Crystal & Theory & Remark & ΔE_v (film relative to the substrate) [eV] & ΔE_c (film relative to the substrate) [eV] \\
\hline
monoclinic AlWO4(20-1) deposited on tetragonal AlInAs2(100) [zincblende (110)] & r2SCAN+rVV10 with HSE06 band edges & - & -1.38 & -0.451 \\
cubic indium phosphide (110) deposited on tetragonal AlGaAs2(100) [zincblende (110)] & r2SCAN+rVV10 with HSE06 band edges & - & -0.156 & -0.524 \\
rhombohedral bismuth telluride (0001) deposited on trigonal titanium disulfide (0001) & r2SCAN+rVV10 with HSE06 band edges & - & 0.137 & -0.216 \\
trigonal magnesium chloride (0001) deposited on hexagonal lithium nitride (10-10) & r2SCAN+rVV10 with HSE06 band edges & - & -5.96 & -0.961 \\
hexagonal scandium oxysulfide (0001) deposited on cubic lead sulfide (100) & r2SCAN+rVV10 with HSE06 band edges & - & -1.34 & 1.46 \\
tetragonal NaMgAs(001) deposited on orthorhombic Sr3As4(010) & r2SCAN+rVV10 with HSE06 band edges & - & 0.0270 & 0.652 \\
Fm-3m RbF(100) on F-43m CdSe(100) & r2SCAN+rVV10 with HSE06 band edges & - & -3.33 & 3.02 \\
Pm-3m CsPbCl3(100) on Pnma CaZrO3(010) & r2SCAN+rVV10 with HSE06 band edges & - & 2.72 & -1.36 \\
C2/m In2Si2O7(010) on P-3m1 MgCl2(0001) & r2SCAN+rVV10 with HSE06 band edges & - & 1.50 & -0.720 \\
tetragonal Ba2OTe(001) deposited on trigonal silica(10-11), coincidence cell 2 & r2SCAN+rVV10 with HSE06 band edges & - & 2.91 & -2.54 \\
trigonal AgScSe2(10-10) deposited on cubic germanium(100) & r2SCAN+rVV10 with HSE06 band edges & - & -0.695 & -0.0154 \\
hexagonal boron nitride (0001) deposited on rhombohedral RbHoO2(0001) & r2SCAN+rVV10 with HSE06 band edges & 4f levels left out & -4.64 & -4.18 \\
Pnma Ca2SiO4(010) on P63mc ZnO(11-20), fit 2 & r2SCAN+rVV10 with HSE06 band edges & - & -0.194 & 3.21 \\
cubic Ca3PN(100) deposited on cubic calcium oxide (100) & r2SCAN+rVV10 with HSE06 band edges & - & 2.80 & -0.889 \\
cubic strontium selenide (100) deposited on cubic Na3OCl(100), coincidence cell 2 & r2SCAN+rVV10 with HSE06 band edges & - & 1.28 & 0.558 \\
P4/nmm BiOI(001) on P4/nmm LaOF(001), fit 3 & r2SCAN+rVV10 with HSE06 band edges & - & -0.203 & -4.59 \\
I-42d ZnSiAs2(110) on F-43m GaAs(110) & r2SCAN+rVV10 with HSE06 band edges & - & -0.164 & 0.224 \\
orthorhombic gadolinium scandate (100) deposited on orthorhombic lanthanum gallate (001) & r2SCAN+rVV10 with HSE06 band edges & 4f levels left out & 0.118 & 0.896 \\
Pbam PbZrO3(001) on Fm-3m PbS(100) & r2SCAN+rVV10 with HSE06 band edges & - & -1.75 & 1.34 \\
P63/mmc Na3P(0001) on Cmcm SnSe(010) & r2SCAN+rVV10 with HSE06 band edges & - & -0.588 & 0.0804 \\
cubic scandium fluoride (110) deposited on cubic indium phosphide (110) & r2SCAN+rVV10 with HSE06 band edges & - & -5.54 & 1.87 \\
cubic lithium fluoride (100) deposited on cubic silicon(110), coincidence cell 4 & r2SCAN+rVV10 with HSE06 band edges & - & -5.67 & 5.06 \\
rhombohedral MgAl2Se4(0001) deposited on rhombohedral SrZrN2(10-14) & r2SCAN+rVV10 with HSE06 band edges & - & -1.50 & -0.685 \\
Pmn21 Cu3PSe4(010) on P-3m1 Ho2O2Se(0001) & r2SCAN+rVV10 with HSE06 band edges & 4f levels left out & 0.356 & -1.53 \\